Simulation summary

With DFT (PBEsol), we obtain for aluminum incorporated on the nickel sublattice in orthorhombic Na2NiO2 [Immm, No. 71] ((100) biaxial strain ε∥ = -0.5% (ordered-cell indexing), 14.3% Al) a total magnetization of the cell of 1 μB and a maximum spin magnetic moment on a single atom of 0.316 μB.